DFT results

## CuAg₂La₂ (space group C2/m, #12)
r²SCAN results
enthalpy of formation: -0.2 eV/atom

## SnSi₂ (space group Imma, #74)
r²SCAN+SOC results
remark: doubtful: it includes the strain energy of another functional's geometry
enthalpy of formation: 0.5 eV/atom